Simulation summary

According to r²SCAN, Na2GeSeS2 in Cmc21 has a formation energy of -0.93 eV per atom.
At the r²SCAN level, Hf5Al2C3 in R-3m shows a formation energy of -0.85 eV per atom.